Computed values

When Li2ZnSiS2Se2 (C2, No. 5) is calculated with MACE-MPA-0 (machine-learned potential), the shear modulus (VRH average) is 19.32 GPa, the polycrystalline Young's modulus (Hill) is 49.87 GPa, the ν_VRH is 0.291, the speed of sound (longitudinal, polycrystalline) is 4.503 km s⁻¹, the vt (polycrystal) is 2.446 km s⁻¹ and the θD from the mean sound velocity is 293.7 K.

We ran PBEsol on SrMgZnGa2 (I-4m2, No. 119) and found that its N(E) within ~0.2 eV of EF is 0.397 states/eV per atom, its shear modulus (VRH average) is 34.61 GPa, its polycrystalline Young's modulus (Hill) is 84.63 GPa, its single-crystal elastic constant C11 is 94.05 GPa, its single-crystal elastic constant C12 is 20.87 GPa and its single-crystal elastic constant C13 is 34.52 GPa.

We ran LDA on CSi11 (Pmm2, No. 25) and found that its volume is 17.8 A^3/atom.

We ran HSE06 on MgScRu (P-62m) (remark: doubtful) and found that its N(E) within ~0.2 eV of EF is 0.389 states/eV per atom.